DFT results

Calculations on a 2D sheet of S2Se2SnTi in P2/m (2 layers) with PBE+D3(BJ) yield a density of states N(E) averaged over approximately E_F ± 0.2 eV of 0.223 states/eV per atom.

Calculations on Al in Fm-3m with DFT (r2SCAN) yield a density of states N(E) averaged over approximately E_F ± 0.2 eV of 0.359 states/eV per atom and an average Fermi velocity of 15.46 10⁵ m/s.